First-principles data

[DFT-PBE] SnSiC2 [P-4m2] (remark: doubtful): static dielectric constant = 12